Computed values

| Formula | Space group | System | Functional | Remark | d(H–O) at the defect [Å] | H···O distance from the defect H atom to the nearest acceptor it points toward [Å] |
|---|---|---|---|---|---|---|
| A-La2O3 | - | hydrogen interstitial adjacent to a hafnium-for-lanthanum substitution, charge +2, C1 symmetry | HSE06 at r²SCAN's lattice | - | 0.984 | 1.671 |
| m-HfO2 | - | hydrogen interstitial adjacent to a titanium-for-hafnium substitution, charge 0, C1 symmetry | HSE06 at r²SCAN's lattice | - | 0.982 | 1.802 |
| ZrSiO4 | No. 141 | hydrogen interstitial adjacent to an yttrium-for-zirconium substitution, charge 0, C1 symmetry | RPBE at r²SCAN's lattice | the structure may be metastable in r2SCAN | 1.004 | 1.808 |